At the ωB97X-D3(BJ) level, the oxidative addition W(CO)5(g) + CH4(g) → WH(CH3)(CO)5(g) shows an entropy change from separated reactants to the transition state on the singlet potential energy surface at 298 K and 1 bar of -119.5 J/(mol K) and a ΔZPVE from the separated reactants to the singlet TS of -5.5 kJ mol⁻¹.